Computed values

According to PBEsol + non-self-consistent spin-orbit coupling on rescaled r2SCAN geometries, an unsupported nanowire of diameter 0.95 nm with its axis along [2-1-10], made of Al-Ir compound Al3Ir in P63/mmc, No. 194 (20 atoms per repeat, as Al15Ir5, 300 K, current along the wire) (remark: not checked against measurements) has a ballistic Landauer conductance at μ − E_F = -0.2 eV of 3.25 G₀, a ballistic Landauer conductance at μ − E_F = -0.1 eV of 3.79 G₀, a ballistic Landauer conductance at μ − E_F = +0.1 eV of 2.96 G₀ and a ballistic Landauer conductance at μ − E_F = +0.2 eV of 2.77 G₀.
According to RPBE on rescaled r2SCAN geometries, an unsupported nanowire of diameter 0.97 nm with its axis along [100], made of palladium silicide (PdSi) in Pnma, No. 62 (28 atoms per repeat, as Pd14Si14, 300 K, current along the wire) (remark: not checked against measurements; partly reconstructed from the ideal cut) has a ballistic Landauer conductance at μ − E_F = -0.2 eV of 2.34 G₀, a ballistic Landauer conductance at μ − E_F = -0.1 eV of 3.53 G₀, a ballistic Landauer conductance at μ − E_F = +0.1 eV of 3.02 G₀ and a ballistic Landauer conductance at μ − E_F = +0.2 eV of 3.66 G₀.
According to r2SCAN meta-GGA, an unsupported nanowire of diameter 0.43 nm with its axis along [0001], made of tungsten carbide (WC) in P-6m2, No. 187 (4 atoms per repeat, as W2C2, 300 K, current along the wire) (remark: not checked against measurements; partly reconstructed from the ideal cut; a lower magnetic state may have been missed; magnetic here, unlike the bulk, perhaps spuriously; another spin state competes) has a ballistic Landauer conductance at μ − E_F = -0.2 eV of 1.70 G₀, a ballistic Landauer conductance at μ − E_F = -0.1 eV of 1.27 G₀, a ballistic Landauer conductance at μ − E_F = +0.1 eV of 1.66 G₀ and a ballistic Landauer conductance at μ − E_F = +0.2 eV of 1.05 G₀.
At the r2SCAN meta-GGA level, a free-standing 0.83 nm diameter [100] nanowire of Ta2Si in I4/mcm (21 atoms per repeat, as Ta14Si7, 300 K, current along the wire) (remark: not checked against measurements; magnetic here, unlike the bulk, perhaps spuriously; functionals differ widely on its moments; another spin state competes; another spin state is nearly tied, and may conduct very differently) shows a ballistic conductance G_b of 1.97 G₀, an area-normalized ballistic conductance of 0.280 ×10¹⁵ S/m², a ballistic conductance per unit area relative to bulk of 0.680, a relative conductivity σ/σ_bulk (constant-τ approximation, same τ for both) of 0.517 and a max(G_up, G_down)/G_total in the ballistic limit of 50 %.